## trigonal InGaAlP₃ (space group P3m1, #156), Hg-on-In substitution, substituted fraction x = 1/4
PW91 results
theoretical largest energy gap near the Fermi level: 0.920 eV
theoretical gap between the highest occupied and lowest unoccupied levels: 0.000 eV

## trigonal In₄Ga₂P₃As₃ (space group P3m1, #156), Se-on-P substitution (site 1 of 3), dopant: Se, 11.1%
DFT (PBEsol) results
a: 4.164 Å
lattice parameter c: 20.24 Å
mean dopant-site bond length (CN = 4): 2.680 Å
atomic volume change ΔΩ/Ω0: 1.450 %

## monoclinic Li₂Au₅ (space group C2/m, #12), (100) surface, 9.4 Å thick
DFT (PBEsol) results
E_vac − EF: 4.1 eV

## W2Se3S (space group Cm), sheet, 2 layers
optB86b-vdW results
remark: doubtful
electron affinity: 4.2 eV

## trigonal GdScO₃ (space group P3̄m1, #164)
MACE-MPA-0 (machine-learned potential) results
E_f: -3.5 eV/atom

## 2H-WTe₂ (space group P6₃/mmc, #194)
DFT (r2SCAN) results
remark: doubtful: it includes the strain energy of another functional's geometry
E_f: -0.1 eV/atom
lab value: WTe2 (Pmn21): formation enthalpy = -38 kJ/mol (single crystal, 298.15 K, fluorine combustion calorimetry)

## cubic Pt₃Au (space group Pm3̄m, #221)
DFT (PBEsol) results
calculated density: 20.99 g cm⁻³
mean distance to the closest neighbouring atom: 2.797 Å
a: 3.955 Å
average distance d_avg from Pt to the 12 nearest atoms: 2.797 Å
average distance d_avg from Au to the 12 nearest atoms: 2.797 Å

## orthorhombic PbGeSSe (space group Pmn2₁, #31), (100) surface, 4.1 Å thick
hybrid DFT (HSE06) results
theoretical Eg (direct): 1.932 eV

## MgSnBi2 (space group R3m)
DFT (PBE) results
density of states N(E) averaged over approximately EF ± 0.2 eV: 0.206 states/eV per atom
Fermi-surface average of vF: 4.038 10⁵ m/s

## Fe3Ni (space group Fm-3m)
DFT (PBEsol) results
volume: 11 Å³ per atom

## trigonal Ga₂AlAs₃ (space group P3m1, #156)
hybrid DFT (HSE06) results
theoretical largest energy gap near the Fermi level: 1.705 eV
theoretical gap between the highest occupied and lowest unoccupied levels: 1.705 eV

## monoclinic VPtSe₂Te₂ (space group Cm, #8), 2D sheet, number of layers: 2
PBE+D3(BJ) results
net magnetization: 0.1 μB per atom